Calculated properties

mBEEF gives Ba2Ni4Zn3Ga [P-4m2, tetragonal] (at the lattice parameters of Ba2Au4Zn3Ga) an average DOS within approximately ±0.2 eV of the Fermi level of 0.558 states/eV per atom.

optB88-vdW predicts that IrPtCuAl3 [Pmm2] (remark: doubtful: it includes the strain energy of another functional's geometry) has a formation enthalpy of -0.23 eV per atom.